First-principles data

PET-OMAD-S (machine-learned potential) gives Pd2InPb3 (Fmm2, No. 42) a K0 of 74 GPa.

r2SCAN+D3(BJ) gives Lu4AsTe3 (Cmmm, No. 65) (at a pressure of 1.5 GPa) an average DOS within approximately ±0.2 eV of the Fermi level of 0.375 states/eV per atom.